Simulation summary

We ran DFT-r2SCAN on ordered Sc0.25In0.25Al0.5N (P3m1, trigonal) and found that its computed largest energy gap near the Fermi level is 2.130 eV and its computed highest occupied to lowest unoccupied eigenvalue gap is 2.130 eV. We ran DFT-r2SCAN on a neutral Au vacancy (V(Au)) (12-fold site) in Au7AgGa2Sb2 (I4/mmm, tetragonal) (supercell size: 24 atoms) and found that its average outward displacement of the defect's nearest neighbors is -0.032 Å and its max. displacement of host atoms is 0.054 Å. When a neutral N antisite on the C site (N(C)) (site 2 of 2) in Ti8C3N5 (P-1, triclinic) (supercell size: 32 atoms) is calculated with DFT-PBEsol, the density of states within about 0.4 eV of the Fermi energy is 0.345 states/eV per atom. We ran HSE12+SOC on a 2D slab of BaSbSe2F (P21/c, monoclinic) (2L) and found that its computed band gap is 2.05 eV. When Cd6Hg12Zn3Te19I2 (P1, triclinic) (pair in the far arrangement) is calculated with DFT-r2SCAN (remark: doubtful: the reference from which the result counts may be unsound), the pair interaction energy E_int (negative values indicate attraction) is 0.049 eV. When the HgP2 (001) surface (P43212, tetragonal) (slab thickness = 14.7 Å) is calculated with HISS (remark: doubtful: it includes the strain energy of another functional's geometry), the specific surface energy is 0.41 J m⁻². We ran MS1 on CaMg3Nb2N6 (P1, triclinic) and found that its effective mass of electrons is 0.74 mₑ. We ran DFT (LDA) on Ru-site Ni (Ni(Ru)) in Ti3Ru (Cmcm, orthorhombic) (1 out of 8) and found that its density of states within about 0.4 eV of the Fermi energy is 1.068 states/eV per atom. We ran DFT-HSE06 on Zn5Se2Te3 (Imm2) and found that its computed band gap is 1.90 eV. We ran OFR2 on tetragonal Pt3Al (P4/mbm, tetragonal) and found that its density of states within about 0.4 eV of the Fermi energy is 0.535 states/eV per atom. We ran GW (G0W0 from HSE06) on La2ScInO6 (P21/c) and found that its computed largest energy gap near the Fermi level is 5.805 eV and its computed highest occupied to lowest unoccupied eigenvalue gap is 5.805 eV. When the Li3BrI2 (100) surface (Imm2, orthorhombic) (slab thickness = 10.9 Å) is calculated with MGGAC, the ionization energy is 7.25 eV. We ran r²SCAN+SOC on Pt-site Pd (Pd(Pt)) (site 2 of 3) in Pt5Cu3 (R-3m, rhombohedral) (5% Pd substitution) and found that its density of states within about 0.4 eV of the Fermi energy is 0.685 states/eV per atom. When Ba-site Ca (Ca(Ba)) in BaAg2Sn2 (I4/mmm, tetragonal) (1 out of 5) is calculated with r²SCAN+SOC, the density of states within about 0.4 eV of the Fermi energy is 0.360 states/eV per atom. We ran DFT (LDA) on Ga-site Hg (Hg(Ga)) in D03 Fe3Ga (1 out of 8) and found that its density of states within about 0.4 eV of the Fermi energy is 1.101 states/eV per atom, its spin polarisation near the Fermi level is -31.14 %, its M_tot per cell is 48.74 μ_B and its highest spin moment of any atom is 2.413 μ_B. We ran r²SCAN+D3(BJ)-ATM on a neutral native Zn interstitial (Zn(i)) in Zr4ZnO2 (P21/m, monoclinic) (pure-element reservoirs, 28-atom supercell) and found that its energy of formation is 3.87 eV.